copper interstitial in amorphous GeSe2, Fermi level at mid-gap; r²SCAN (remark: not checked against measurements; a learned potential made the glass; no lower charge was tried; the guest binds to a flaw of the glass in some cells); energetically favoured charge state -1 e
silicon (No. 227), vanadium impurity on a silicon site at a pure-edge Lomer dislocation, Burgers vector 1/2⟨110⟩, line along ⟨110⟩, glide plane (001), core structure: 5/7 ring, one defect per 15.4 Å of line; HSE06 on r2SCAN geometries (remark: not checked against measurements; the crystal between the cell's cores is strongly sheared); stable q (core site, E_F − E_V = E_g/2) -1 e; most stable charge state in the bulk with the Fermi level at mid-gap -1 e; charge transition level ε(0/-1) in the bulk, relative to the VBM 0.23 eV